Formula & Case & Theory & Remark & Thermochemical threshold energy at 0 K [eV] \\
\hline
gas-phase dissociative ionization e⁻ + BMe(OH) → B(OH)⁺ + CH3 + 2 e⁻ & - & ωB97M-V//ωB97X-D3(BJ) & not checked against measurements & 12.01 \\
electron-impact ion-pair formation from gas-phase MnO$_3$Cl giving MnO$_2$Cl⁺ and O⁻ & - & PBE0-D3(BJ)//ωB97X-D3(BJ) & not checked against measurements; the double hybrid and the other functionals disagree & 12.32 \\
gas-phase dissociative electron attachment e⁻ + SiH2(nBu) → SiH(nBu)⁻ + H & - & PBE0-D3(BJ)//ωB97X-D3(BJ) & not checked against measurements & 2.05 \\
gas-phase dissociative ionization e⁻ + GaF3(SMe2) → GaF3⁺ + Me2S + 2 e⁻ & - & r2SCAN-D4//ωB97X-D3(BJ) & not checked against measurements & 14.90 \\
gas-phase dissociative electron attachment e⁻ + Ti(NMe2)(OH)2 → Ti(NMe2)(OH)⁻ + OH & - & PBE0-D3(BJ)//ωB97X-D3(BJ) & not checked against measurements & 4.86 \\
dissociative (e,2e) reaction of gas-phase ScF yielding Sc⁺ and atomic F & - & B2GP-PLYP-D3(BJ)//ωB97X-D3(BJ) & not checked against measurements & 12.59 \\
gas-phase ion-pair formation e⁻ + 1-C6H12 → CH3CH2CH2CHCHCH2⁺ + H⁻ + e⁻ & parent molecule: 1-hexene & r2SCAN-D4//ωB97X-D3(BJ) & not checked against measurements & 9.95 \\
WCl$_3$⁺ formation from gas-phase WFCl$_3$ (e⁻ + WFCl$_3$ → WCl$_3$⁺ + F + 2e⁻) & - & r2SCAN-D4//ωB97X-D3(BJ) & not checked against measurements; a ground state's spin is unsure & 13.32 \\
e + CHF=CH → H + CHFC+ + 2e (dissociative ionization, gas phase) & parent molecule: 2-fluorovinyl radical & r2SCAN-D4//ωB97X-D3(BJ) & not checked against measurements & 15.14 \\
gas-phase dissociative ionization e⁻ + BCl2(OtBu) → BCl(OtBu) + Cl⁺ + 2 e⁻ & - & r2SCAN-D4//ωB97X-D3(BJ) & not checked against measurements & 17.95 \\
the gas-phase dissociative electron attachment e⁻ + WCp2H2 → WCp2H⁻ + H & - & r2SCAN-D4//ωB97X-D3(BJ) & not checked against measurements & 2.48 \\
the gas-phase dissociative ionization e⁻ + SnEt2Cl2 → SnEt2Cl⁺ + Cl + 2 e⁻ & - & ωB97M-V//ωB97X-D3(BJ) & not checked against measurements & 10.84 \\
gas-phase dissociative electron attachment e⁻ + YCl2(NHMe) → YCl(NHMe) + Cl⁻ & - & B2GP-PLYP-D3(BJ)//ωB97X-D3(BJ) & not checked against measurements & 1.84 \\
gas-phase dissociative electron attachment e⁻ + PhNO2 → C6H4NO2 (SMILES O=[N+]([O-])c1[c]cccc1) + H⁻ & parent molecule: nitrobenzene & ωB97M-V//ωB97X-D3(BJ) & not checked against measurements & 4.19 \\
the gas-phase ion-pair formation e⁻ + RuHCl → RuH⁺ + Cl⁻ + e⁻ & - & CCSD(T)//ωB97X-D3(BJ) & not checked against measurements; a ground state's spin is unsure & 8.17 \\
appearance of O⁺ from gaseous GeOBr under electron impact (co-products: GeBr + 2 e⁻) & - & PBE0-D3(BJ)//ωB97X-D3(BJ) & not checked against measurements & 17.84 \\